Simulation summary

formula	theory	remark	result	observed
Mg0.6875Hg0.3125S/MgS heterojunction, (001) orientation, at the in-plane lattice constant of Mg0.6875Hg0.3125S	HSE06+SOC	-	conduction band discontinuity ΔEc (positive if higher in MgS) 1.18 eV; valence band discontinuity ΔEv (positive if higher in Mg0.6875Hg0.3125S) 0.652 eV; computed band gap Eg of Mg0.6875Hg0.3125S 2.61 eV; computed band gap Eg of MgS 4.44 eV	-
InP/In0.625Al0.375As on InP(110)	HSE06+SOC	-	conduction band discontinuity ΔEc (positive if higher in In₀.₆₂₅Al₀.₃₇₅As) 0.0748 eV; valence band discontinuity ΔEv (positive if higher in InP) -0.297 eV; computed band gap Eg of InP 1.38 eV; computed band gap Eg of In₀.₆₂₅Al₀.₃₇₅As 1.16 eV	-
In₀.₃₇₅Al₀.₄₃₇₅Ga₀.₁₈₇₅Sb/Ga₀.₁₈₇₅Al₀.₈₁₂₅Sb heterojunction, (001) orientation, at the in-plane lattice constant of In₀.₃₁₂₅Ga₀.₆₈₇₅Sb	HSE06+SOC	-	conduction band discontinuity ΔEc (positive if higher in Ga0.1875Al0.8125Sb) 0.193 eV; valence band discontinuity ΔEv (positive if higher in In₀.₃₇₅Al₀.₄₃₇₅Ga₀.₁₈₇₅Sb) 0.169 eV; computed band gap Eg of In₀.₃₇₅Al₀.₄₃₇₅Ga₀.₁₈₇₅Sb 0.919 eV; computed band gap Eg of Ga0.1875Al0.8125Sb 1.28 eV	-
In0.3125Ga0.6875As0.4375P0.5625/In0.125Al0.875As on Al0.9375Ga0.0625As(001)	HSE06+SOC	-	conduction band discontinuity ΔEc (positive if higher in In₀.₁₂₅Al₀.₈₇₅As) 0.162 eV; valence band discontinuity ΔEv (positive if higher in In₀.₃₁₂₅Ga₀.₆₈₇₅As₀.₄₃₇₅P₀.₅₆₂₅) 0.196 eV; computed band gap Eg of In₀.₃₁₂₅Ga₀.₆₈₇₅As₀.₄₃₇₅P₀.₅₆₂₅ 1.53 eV; computed band gap Eg of In₀.₁₂₅Al₀.₈₇₅As 1.89 eV	-
Al₀.₂₅In₀.₇₅P/Ga₀.₄₃₇₅In₀.₅₆₂₅As heterojunction, (001) orientation, at the in-plane lattice constant of InP	HSE06+SOC	-	conduction band discontinuity ΔEc (positive if higher in Ga0.4375In0.5625As) -0.656 eV; valence band discontinuity ΔEv (positive if higher in Al0.25In0.75P) -0.502 eV; computed band gap Eg of Al0.25In0.75P 1.76 eV; computed band gap Eg of Ga0.4375In0.5625As 0.601 eV	-
GaP₀.₆₈₇₅As₀.₃₁₂₅/Ga₀.₈₁₂₅Al₀.₁₈₇₅As heterojunction, (001) orientation, at the in-plane lattice constant of GaAs	HSE06+SOC	-	conduction band discontinuity ΔEc (positive if higher in Ga0.8125Al0.1875As) -0.0544 eV; valence band discontinuity ΔEv (positive if higher in GaP0.6875As0.3125) -0.0681 eV; computed band gap Eg of GaP0.6875As0.3125 1.66 eV; computed band gap Eg of Ga0.8125Al0.1875As 1.53 eV	-
InSb₀.₅₆₂₅As₀.₄₃₇₅/Al₀.₂₅In₀.₇₅Sb heterojunction, (001) orientation, at the in-plane lattice constant of InP₀.₁₂₅Sb₀.₈₇₅	HSE06+SOC	a layer has next to no gap	conduction band discontinuity ΔEc (positive if higher in Al0.25In0.75Sb) 0.662 eV; valence band discontinuity ΔEv (positive if higher in InSb0.5625As0.4375) -0.0150 eV; computed band gap Eg of InSb0.5625As0.4375 -0.134 eV; computed band gap Eg of Al0.25In0.75Sb 0.514 eV	-
In₀.₁₈₇₅Al₀.₀₆₂₅Ga₀.₇₅As/In₀.₁₂₅Al₀.₆₈₇₅Ga₀.₁₈₇₅As₀.₇₅Sb₀.₂₅ heterojunction, (001) orientation, at the in-plane lattice constant of GaAs	HSE06+SOC	-	conduction band discontinuity ΔEc (positive if higher in In₀.₁₂₅Al₀.₆₈₇₅Ga₀.₁₈₇₅As₀.₇₅Sb₀.₂₅) 0.327 eV; valence band discontinuity ΔEv (positive if higher in In₀.₁₈₇₅Al₀.₀₆₂₅Ga₀.₇₅As) -0.111 eV; computed band gap Eg of In₀.₁₈₇₅Al₀.₀₆₂₅Ga₀.₇₅As 1.12 eV; computed band gap Eg of In₀.₁₂₅Al₀.₆₈₇₅Ga₀.₁₈₇₅As₀.₇₅Sb₀.₂₅ 1.34 eV	-
AlSb/GaSb heterojunction, (001) orientation, at the in-plane lattice constant of Al₀.₃₁₂₅Ga₀.₆₈₇₅Sb	HSE06+SOC	-	conduction band discontinuity ΔEc (positive if higher in GaSb) -0.462 eV; valence band discontinuity ΔEv (positive if higher in AlSb) -0.463 eV; computed band gap Eg of AlSb 1.48 eV; computed band gap Eg of GaSb 0.557 eV	the interface of GaSb with AlSb: conduction band offset = 0.5 eV (in size, superlattice, photoemission), valence band offset = 0.4 eV (in size)
In₀.₁₂₅Al₀.₆₂₅Ga₀.₂₅N/Ga₀.₇₅In₀.₂₅N heterojunction, (0001) orientation, at the in-plane lattice constant of GaN	HSE06+SOC	-	conduction band discontinuity ΔEc (positive if higher in Ga0.75In0.25N) -1.00 eV; computed band gap Eg of In₀.₁₂₅Al₀.₆₂₅Ga₀.₂₅N 3.82 eV; computed band gap Eg of Ga0.75In0.25N 2.30 eV	-
In0.4375Ga0.5625As0.5P0.5/In0.4375Al0.5Ga0.0625As on In0.375Al0.625As(001)	HSE06+SOC	-	conduction band discontinuity ΔEc (positive if higher in In₀.₄₃₇₅Al₀.₅Ga₀.₀₆₂₅As) 0.239 eV; valence band discontinuity ΔEv (positive if higher in In₀.₄₃₇₅Ga₀.₅₆₂₅As₀.₅P₀.₅) 0.105 eV; computed band gap Eg of In₀.₄₃₇₅Ga₀.₅₆₂₅As₀.₅P₀.₅ 1.13 eV; computed band gap Eg of In₀.₄₃₇₅Al₀.₅Ga₀.₀₆₂₅As 1.47 eV	-
In₀.₄₃₇₅Al₀.₅Ga₀.₀₆₂₅As/Al₀.₂₅Ga₀.₇₅As₀.₃₇₅P₀.₆₂₅ heterojunction, (001) orientation, at the in-plane lattice constant of GaAs	HSE06+SOC	-	conduction band discontinuity ΔEc (positive if higher in Al₀.₂₅Ga₀.₇₅As₀.₃₇₅P₀.₆₂₅) 0.0501 eV; valence band discontinuity ΔEv (positive if higher in In₀.₄₃₇₅Al₀.₅Ga₀.₀₆₂₅As) 0.182 eV; computed band gap Eg of In₀.₄₃₇₅Al₀.₅Ga₀.₀₆₂₅As 1.54 eV; computed band gap Eg of Al₀.₂₅Ga₀.₇₅As₀.₃₇₅P₀.₆₂₅ 1.78 eV	-
In0.1875Ga0.8125N/GaN on In0.1875Ga0.8125N(10−10)	HSE06+SOC	-	conduction band discontinuity ΔEc (positive if higher in GaN) 0.385 eV; computed band gap Eg of In₀.₁₈₇₅Ga₀.₈₁₂₅N 2.40 eV; computed band gap Eg of GaN 2.86 eV	-
Ga₀.₉₃₇₅Al₀.₀₆₂₅As/Al₀.₁₂₅Ga₀.₈₇₅As₀.₈₁₂₅Sb₀.₁₈₇₅ heterojunction, (001) orientation, at the in-plane lattice constant of GaAs	HSE06+SOC	-	conduction band discontinuity ΔEc (positive if higher in Al₀.₁₂₅Ga₀.₈₇₅As₀.₈₁₂₅Sb₀.₁₈₇₅) 0.0861 eV; valence band discontinuity ΔEv (positive if higher in Ga0.9375Al0.0625As) -0.288 eV; computed band gap Eg of Ga0.9375Al0.0625As 1.37 eV; computed band gap Eg of Al₀.₁₂₅Ga₀.₈₇₅As₀.₈₁₂₅Sb₀.₁₈₇₅ 1.17 eV	-
Ge₀.₂₅Si₀.₇₅/Si₀.₇₁₈₇₅Ge₀.₁₅₆₂₅Sn₀.₁₂₅ heterojunction, (001) orientation, at the in-plane lattice constant of Si	HSE06+SOC	-	conduction band discontinuity ΔEc (positive if higher in Si₀.₇₁₈₇₅Ge₀.₁₅₆₂₅Sn₀.₁₂₅) -0.0574 eV; valence band discontinuity ΔEv (positive if higher in Ge0.25Si0.75) -0.351 eV; computed band gap Eg of Ge0.25Si0.75 0.935 eV; computed band gap Eg of Si₀.₇₁₈₇₅Ge₀.₁₅₆₂₅Sn₀.₁₂₅ 0.527 eV	-
In₀.₁₈₇₅Al₀.₃₁₂₅Ga₀.₅As/In₀.₁₈₇₅Al₀.₂₅Ga₀.₅₆₂₅As heterojunction, (110) orientation, at the in-plane lattice constant of GaAs	HSE06+SOC	-	conduction band discontinuity ΔEc (positive if higher in In₀.₁₈₇₅Al₀.₂₅Ga₀.₅₆₂₅As) -0.0812 eV; valence band discontinuity ΔEv (positive if higher in In₀.₁₈₇₅Al₀.₃₁₂₅Ga₀.₅As) -0.0397 eV; computed band gap Eg of In₀.₁₈₇₅Al₀.₃₁₂₅Ga₀.₅As 1.56 eV; computed band gap Eg of In₀.₁₈₇₅Al₀.₂₅Ga₀.₅₆₂₅As 1.44 eV	-
Ge₀.₈₄₃₇₅Si₀.₁₅₆₂₅/Ge heterojunction, (001) orientation, at the in-plane lattice constant of Si₀.₅₃₁₂₅Ge₀.₄₆₈₇₅	HSE06+SOC	-	conduction band discontinuity ΔEc (positive if higher in Ge) 0.0614 eV; valence band discontinuity ΔEv (positive if higher in Ge0.84375Si0.15625) -0.164 eV; computed band gap Eg of Ge0.84375Si0.15625 0.779 eV; computed band gap Eg of Ge 0.676 eV	-
Si/Ge₀.₆₈₇₅Si₀.₃₁₂₅ heterojunction, (001) orientation, at the in-plane lattice constant of Si	HSE06+SOC	-	conduction band discontinuity ΔEc (positive if higher in Ge0.6875Si0.3125) 0.244 eV; valence band discontinuity ΔEv (positive if higher in Si) -0.716 eV; computed band gap Eg of Si 1.12 eV; computed band gap Eg of Ge0.6875Si0.3125 0.651 eV	-
AlN/In₀.₀₆₂₅Al₀.₈₁₂₅Ga₀.₁₂₅N heterojunction, (0001) orientation, at the in-plane lattice constant of AlN	HSE06+SOC	-	conduction band discontinuity ΔEc (positive if higher in In₀.₀₆₂₅Al₀.₈₁₂₅Ga₀.₁₂₅N) -0.656 eV; computed band gap Eg of AlN 5.64 eV; computed band gap Eg of In₀.₀₆₂₅Al₀.₈₁₂₅Ga₀.₁₂₅N 4.74 eV	-
Ge₀.₆₅₆₂₅Si₀.₃₄₃₇₅/Sn₀.₀₉₃₇₅Si₀.₉₀₆₂₅ heterojunction, (001) orientation, at the in-plane lattice constant of Si	HSE06+SOC	-	conduction band discontinuity ΔEc (positive if higher in Sn0.09375Si0.90625) -0.270 eV; computed band gap Eg of Ge0.65625Si0.34375 0.668 eV; computed band gap Eg of Sn0.09375Si0.90625 0.693 eV	-
InAs/AlSb heterojunction, (110) orientation, at the in-plane lattice constant of In₀.₀₄₆Al₀.₉₅₄Sb	HSE06+SOC	-	conduction band discontinuity ΔEc (positive if higher in AlSb) 1.57 eV; valence band discontinuity ΔEv (positive if higher in InAs) -0.140 eV; computed band gap Eg of InAs 0.100 eV; computed band gap Eg of AlSb 1.53 eV	the interface of AlSb with InAs: conduction band offset = 1.3 eV (AlSb's edge is the higher), valence band offset = 0.13 eV (in size)
In₀.₅Al₀.₁₂₅Ga₀.₃₇₅Sb/AlSb heterojunction, (001) orientation, at the in-plane lattice constant of AlSb	HSE06+SOC	-	conduction band discontinuity ΔEc (positive if higher in AlSb) 0.568 eV; valence band discontinuity ΔEv (positive if higher in In₀.₅Al₀.₁₂₅Ga₀.₃₇₅Sb) 0.510 eV; computed band gap Eg of In₀.₅Al₀.₁₂₅Ga₀.₃₇₅Sb 0.465 eV; computed band gap Eg of AlSb 1.54 eV	-
PbTiO₃/Sr₀.₅Ba₀.₅TiO₃ heterojunction, (001) orientation, at the in-plane lattice constant of K₀.₅Na₀.₅TaO₃	a dielectric-dependent hybrid+SOC	this method failed a lab check: barrier for electrons	conduction band discontinuity ΔEc (positive if higher in Sr0.5Ba0.5TiO3) 0.0178 eV	-
Mg₀.₇₅Zn₀.₂₅S/ZnSe₀.₅₆₂₅S₀.₄₃₇₅ heterojunction, (001) orientation, at the in-plane lattice constant of Zn₀.₆₈₇₅Cd₀.₃₁₂₅S	HSE06+SOC	-	conduction band discontinuity ΔEc (positive if higher in ZnSe0.5625S0.4375) -0.265 eV; valence band discontinuity ΔEv (positive if higher in Mg0.75Zn0.25S) -1.18 eV; computed band gap Eg of Mg0.75Zn0.25S 4.14 eV; computed band gap Eg of ZnSe0.5625S0.4375 2.69 eV	-